We ran r2SCAN on a neutral B-on-As antisite defect in zinc blende BAs (calculated in a cell of 32 atoms) and found that its calculated largest energy gap near the Fermi level is 1.215 eV and its calculated energy separation between the highest filled and lowest empty states is 0.000 eV. Experiment gives undoped BAs (zincblende, F-43m) a band gap of 1.82 eV.